DFT results

[PBEsol] B2 TiAu in Pm-3m, no. 221, at 5 GPa: magnetic moment = 0.27 μ_B/atom
[r²SCAN] FeCr2SnO6 in R3: magnetic moment = 0.20 μ_B/atom
[HSE06] C38-type manganese aluminum germanide, -0.5% uniaxial strain along [100]: magnetic moment = 1.19 μ_B/atom; vs expt.: unstrained MnAlGe (Cu2Sb type, P4/nmm): saturation moment per atom 0.567 μB (spontaneous moment)
[PBEsol] Mg3HfTi2Ag6 in Cmmm, -1% uniaxial strain along [100]: magnetic moment = 0.16 μ_B/atom
[WC] NdCuGa3 in I4mm, no. 107: magnetic moment = 0.68 μ_B/atom
[PBEsol] Mn3Ir4Ga in Pmmm (remark: doubtful): magnetic moment = 0.42 μ_B/atom
[TM] LaIrSbO6 in P312, no. 149, on the lattice of LaTaSbO6: magnetic moment = 0.11 μ_B/atom
[PBEsol] FeZn5 in Cmmm, no. 65: magnetic moment = 0.31 μ_B/atom
[rSCAN] RuCo2Ni in Cm, no. 8, +1.5% shear strain between [100] and [010]: magnetic moment = 1.24 μ_B/atom
[PBEsol] Co2PtGaGe in Amm2, no. 38, at 6 GPa: magnetic moment = 0.00 μ_B/atom
[LDA] Ti2CrN3 in I4/mmm, no. 139, -2.25% biaxial strain in the (001) plane: magnetic moment = 0.27 μ_B/atom
[revTPSS] Co3Ni5Sn4 in P3m1, no. 156 (remark: doubtful): magnetic moment = 0.30 μ_B/atom